DFT results

We ran GGA-PBEsol on LiTiRhSn in F-43m and found that its formation energy per atom is -0.7 eV atom⁻¹.
We ran MACE-MPA-0 (machine-learned potential) on BeAg2SnTe4 in Ama2 and found that its formation energy per atom is -0.2 eV atom⁻¹.
When CuCoSn4 in I422, #97 is calculated with optB86b-vdW, the formation energy per atom is 0.0 eV atom⁻¹.
We ran HSE on Lu4P3Bi in Pm-3m, #221 and found that its formation energy per atom is -1.4 eV atom⁻¹.
When Ce3Pt4Ge2Si2 in Immm, #71 is calculated with GGA-PBEsol, the formation energy per atom is -1.0 eV atom⁻¹.
We ran GGA-PBEsol on Sr2IrAl2 in C2/m and found that its formation energy per atom is -0.4 eV atom⁻¹.
When ordered RhAl0.625Ga0.375 in P1, #1 (P1 order with 58% unlike pairs) is calculated with r²SCAN, the formation energy per atom is -0.9 eV atom⁻¹.
When PtCu6In in P-6m2, #187 is calculated with WC (remark: doubtful: it includes the strain energy of another functional's geometry), the formation energy per atom is 0.0 eV atom⁻¹.
When Zn3PbHg2S6 in P1 is calculated with r²SCAN+SOC (remark: doubtful: it includes the strain energy of another functional's geometry), the formation energy per atom is -0.6 eV atom⁻¹.
We ran BEEF-vdW on Ca2In in P-62m, #189 and found that its formation energy per atom is -0.3 eV atom⁻¹.
We ran RPA@r²SCAN on boron monoselenide in Fmm2, #42 and found that its formation energy per atom is -0.3 eV atom⁻¹.
We ran GGA-PBEsol on SrLaVO4 in I4mm, #107 and found that its formation energy per atom is -3.0 eV atom⁻¹.
When Pb5Ge3O8 in I4mm, #107 is calculated with SevenNet-l3i5 (machine-learned potential), the formation energy per atom is -1.1 eV atom⁻¹.
When Y6ScGaN8 in P2/m is calculated with HSE, the formation energy per atom is -1.6 eV atom⁻¹.
When Co3Ni in R-3m, #166 is calculated with OFR2 (remark: doubtful: it includes the strain energy of another functional's geometry), the formation energy per atom is 0.0 eV atom⁻¹.
When NaTiS2 in P-3m1 is calculated with DFT-LDA, the formation energy per atom is -1.6 eV atom⁻¹.
We ran MACE-MPA-0 (machine-learned potential) on Co6N in P-31m, #162 and found that its formation energy per atom is 0.1 eV atom⁻¹.
When Zr3NbAl2C2 in P3m1, #156 is calculated with DFT-LDA (remark: doubtful: it includes the strain energy of another functional's geometry), the formation energy per atom is -0.7 eV atom⁻¹.
We ran GGA-PBEsol on In2Al4N3P3 in P3m1, #156 and found that its formation energy per atom is -0.4 eV atom⁻¹.
We ran GGA-PBEsol on Mg2Sc2Hf in I4/mmm, #139 and found that its formation energy per atom is 0.0 eV atom⁻¹.
When ordered Sr2Au2As0.5P0.5Bi in P3m1, #156 is calculated with GGA-PBEsol, the formation energy per atom is -0.8 eV atom⁻¹.
When Mg2Cd3ZnS6 in P2/m is calculated with r²SCAN, the formation energy per atom is -1.0 eV atom⁻¹.
We ran GGA-PBEsol on Cs2CeI6 in P-3m1, #164 and found that its formation energy per atom is -1.6 eV atom⁻¹.
When TaNb2ReS8 in P-6m2, #187 is calculated with MACE-MPA-0 (machine-learned potential) (remark: doubtful: it includes the strain energy of another functional's geometry), the formation energy per atom is -0.8 eV atom⁻¹.
When V2MoSe6 in P-1 (P-1 order) is calculated with PET-MAD-S 1.6 (machine-learned potential) (remark: doubtful: it includes the strain energy of another functional's geometry), the formation energy per atom is -0.7 eV atom⁻¹.
We ran r²SCAN on Ca2ZnSi in Fm-3m, #225 and found that its formation energy per atom is -0.4 eV atom⁻¹.
When Pb4BeS4Te in I4/m is calculated with GGA-PBEsol, the formation energy per atom is -0.4 eV atom⁻¹.
We ran r²SCAN on CsGdCdSe3 in Cmcm, #63 and found that its formation energy per atom is -1.6 eV atom⁻¹.
We ran GGA-PBEsol on PbBi2Ta2O9 in I4/mmm and found that its formation energy per atom is -2.1 eV atom⁻¹.
We ran PET-OMat-S (machine-learned potential) on V3W in Immm, #71 and found that its formation energy per atom is 0.0 eV atom⁻¹.
We ran MACE-MPA-0 (machine-learned potential) on Ta4CrFe3 in I4/mmm, #139 (I4/mmm order with 42% unlike pairs) and found that its formation energy per atom is -0.2 eV atom⁻¹.
We ran HSE on Ca2Ir3Si in R-3m (remark: doubtful: it includes the strain energy of another functional's geometry) and found that its formation energy per atom is -0.7 eV atom⁻¹.